DFT results

| Formula | Symmetry | Case | Functional | Remark | Result | experiment |
|---|---|---|---|---|---|---|
| cubic SnIr₆Sc | Fm3̄m, no. 225 | - | DFT (r2SCAN) | - | magnetic moment per atom 0.00 μB/atom | - |
| La2ScNiPt2C4 | Pm | - | DFT (r2SCAN) | - | ΔE_f -0.57 eV/atom | - |
| monoclinic TaIrRuSe₆ | C2/m, no. 12 | - | r2SCAN+rVV10 | - | magnetic moment per atom 0.00 μB/atom | - |
| Pt3P2 | Cm | no spin | DFT (r2SCAN) | - | ΔE_f -0.45 eV/atom | - |
| orthorhombic Rb₂NH₂Cl | Pnma, no. 62 | - | r2SCAN+rVV10 | - | ΔE_f -1.05 eV/atom | - |
| Ga2O2(SeO3) | Pbcm | - | r2SCAN+rVV10 | - | ρ 4.48 g cm⁻³; E_compound − E_competing phases 88 meV/atom; atomisation energy per atom 4.42 eV/atom | - |
| Cu2RuO3 | P-1 | - | DFT (r2SCAN) | the magnetic order is undecided | magnetic moment per atom 0.17 μB/atom | - |
| tetragonal CuPdMg | I4/mmm, no. 139 | - | DFT (r2SCAN) | - | average volume per atom 15.4 Å^3/atom | - |
| hexagonal Zr₂CuN₃ | P6₃/mmc, no. 194 | - | DFT (r2SCAN) | - | average volume per atom 13.2 Å^3/atom | - |
| orthorhombic HgTiNa | Pmm2, no. 25 | - | DFT (r2SCAN) | - | calculated band gap E_g 0.00 eV | - |
| tetragonal FeCs₃I₅ | I4/mcm, no. 140 | - | r2SCAN+U+rVV10 | - | average volume per atom 45.9 Å^3/atom | - |
| tetragonal IrO₇N₂ | P4₂/mnm, no. 136 | - | r2SCAN+rVV10 | the magnetic order is undecided | maximum atomic magnetic moment μ_max 0.33 μB; magnetization 0.00 T; spin polarization ratio at the Fermi energy (absolute value) 0.00 %; lowest energy among non-FM spin configurations, referenced to FM -1 meV per magnetic atom | - |
| orthorhombic Al₂S₃ | Pnma, no. 62 | - | DFT (r2SCAN) | - | ΔE_f -1.25 eV/atom | Al2S3 (P61): formation enthalpy -1.5 eV/atom (298 K, combustion microbomb calorimetry) |
| (311) cubic GaZnIrSc surface | F4̄3m, no. 216 | - | DFT (r2SCAN) | - | γ_surf 1.20 J/m2 | - |
| trigonal Ru₂Mg₄O₉ | P3̄c1, no. 165 | - | hybrid DFT (HSE06) | - | calculated direct band gap 2.85 eV | - |
| cubic AgCoAs | F4̄3m, no. 216 | - | a learned potential, on a structure that the potential relaxed and DFT didn't | - | volume of the MLFF-optimized structure without DFT optimization 16.22 Å^3/atom; E_f (MLIP energy and geometry, not DFT-relaxed) 0.225 eV/atom; MLIP energy above competing phases (MLIP-relaxed structure, no DFT relaxation) 451 meV/atom | - |
| orthorhombic Pd₂O₅S | Cmce, no. 64 | - | r2SCAN+rVV10 | - | average volume per atom 14.4 Å^3/atom | - |
| orthorhombic RhLaS₃ | Pnma, no. 62 | - | DFT (r2SCAN) | - | ΔE_f -1.56 eV/atom | - |
| orthorhombic WCaSrO₅ | P2₁2₁2₁, no. 19 | - | DFT (r2SCAN) | - | ρ 6.17 g cm⁻³; atomisation energy per atom 6.21 eV/atom | - |
| trigonal CuF | P3₁21, no. 152 | - | the learned potential PET-MAD, at its own relaxed structure and not DFT's | - | MLIP-relaxed volume 13.41 Å^3/atom; formation energy from a machine learning potential at its own optimized geometries -1.053 eV/atom; ΔE_MLIP vs. competing phases (all phases MLIP-relaxed) 223 meV/atom | - |
| hexagonal NiLaSb | P6₃/mmc, no. 194 | - | DFT (r2SCAN) | - | magnetic moment per atom 0.00 μB/atom | - |
| α-PbO₂ | - | - | DFT (r2SCAN) | - | ρ 9.66 g cm⁻³; E_compound − E_competing phases -44 meV/atom; atomisation energy per atom 3.80 eV/atom; Fermi-level density of states 0.02 per eV per atom | density 9.8 g/cm³ (α (columbite), X-ray); PbO2 (P42/mnm): cohesive energy 3.34 eV per atom (heats of formation) |
| cubic InErCs₂Br₆ | Fm3̄m, no. 225 | - | r2SCAN+rVV10 | 4f levels left out | calculated band gap E_g 3.03 eV | - |
| half-Heusler PtTiGe | - | - | DFT (r2SCAN) | - | ΔE_f -0.98 eV/atom | - |